Calculated properties

- InGaS2, two-dimensional structure, biaxially strained in plane by -1.5%: PBEsol+SOC (remark: doubtful) electron affinity 4.3 eV
- In2SeS, two-dimensional structure, uniaxially strained by +2.4% along a shortest lattice vector: DFT (PBE) (remark: doubtful) electron affinity 4.7 eV
- WMoS4, two-dimensional structure, uniaxial strain of +3% in the sheet plane, transverse to the shortest primitive vector: DFT (PBE) electron affinity 4.2 eV
- PtPI, two-dimensional structure: DFT (PBEsol) (remark: doubtful) electron affinity 3.8 eV
- HgGeTe2, two-dimensional structure, biaxially strained in plane by +1.2%: RPBE (remark: doubtful) electron affinity 4.8 eV
- Bi3GaSe3Te3, two-dimensional structure, same cell size and shape as Bi3SbSe3Te3: WC electron affinity 5.0 eV
- BiSbSeTe2, two-dimensional structure: r2SCAN meta-GGA (remark: doubtful) electron affinity 4.7 eV
- BiSbSe3, two-dimensional structure, biaxially strained in plane by +1%: DFT-LDA electron affinity 5.2 eV
- MgZnCl4, two-dimensional structure: DFT (PBEsol) electron affinity 3.5 eV
- diarsenic tritelluride (As2Te3), two-dimensional structure: RPBE+D3 electron affinity 4.1 eV
- Ti2S3Se, two-dimensional structure: r2SCAN meta-GGA electron affinity 5.9 eV
- Zr2Se3Te, sheet: DFT (PBEsol) electron affinity 5.5 eV
- germanium(II) telluride (GeTe), two-dimensional structure: HSEsol electron affinity 3.4 eV
- GeBiSbS4, two-dimensional structure, biaxially strained in plane by +0.5%: HSE06@PBE (remark: doubtful) electron affinity 4.9 eV
- antimony(III) iodide (SbI3), two-dimensional structure, biaxially strained in plane by -1.6%: HSE06@PBE electron affinity 3.6 eV
- Hf4ZrSe10, two-dimensional structure: HSEsol electron affinity 4.9 eV